Calculated properties

Formula  Symmetry  Case  Functional  Result
tetragonal CoHfNiSi2  I-4m2, No. 119  ε_biax = -1.5% in the (100) plane  PBEsol  near-Fermi-level density of states (DOS, window half-width ≈ 0.2 eV) 0.694 states/eV per atom; spin polarization near the Fermi level 2.80 %; highest spin magnetic moment among all atomic sites 0.276 Bohr magnetons; strain-induced change in total energy 6.122 meV/atom; mean biaxial stress (tension positive) -5.064 GPa
tetragonal Co3FeNi3Pt  P4mm, No. 99  -  r2SCAN  near-Fermi-level density of states (DOS, window half-width ≈ 0.2 eV) 0.796 states/eV per atom; spin polarization near the Fermi level -66.54 %; highest spin magnetic moment among all atomic sites 2.989 Bohr magnetons